## Bi₄Ba₃Cs₂ (#62)
r2SCAN+rVV10 results
calculated least direct gap: 0.76 eV

## InLiFr₂Cl₆ (#225)
HSEsol results
calculated least direct gap: 4.32 eV
density: 4.75 g/cm³
energy above competing phases: 13 meV/atom

## Y2MoO5 (P42/m)
DFT (r2SCAN) results
calculated least direct gap: 0.54 eV

## SrMn2P2 (P-3m1)
hybrid DFT (HSE06) results
calculated least direct gap: 2.15 eV

## In₂MgSrO₅ (#4)
DFT (r2SCAN) results
calculated least direct gap: 2.47 eV

## TiNi₂SiO₆ (#2)
r2SCAN+U results
calculated least direct gap: 3.14 eV

## VFe₂S₄ (#5)
hybrid DFT (HSE06) results
calculated least direct gap: 1.15 eV

## BeLu₂O₄ (#122)
hybrid DFT (HSE06) results
calculated least direct gap: 5.69 eV

## Ni2ZrO4 (P2/c)
r2SCAN+U results
calculated least direct gap: 3.63 eV

## Ga₂MoAs₄ (#187)
hybrid DFT (HSE06) results
calculated least direct gap: 0.81 eV

## GaNaH₄ (#14)
hybrid DFT (HSE06) results
calculated least direct gap: 3.75 eV

## Y₂O₄ (#12)
r2SCANh results
calculated least direct gap: 4.44 eV
calculated band gap with spin-orbit coupling: 4.06 eV
density: 5.40 g/cm³
energy above competing phases: 66 meV/atom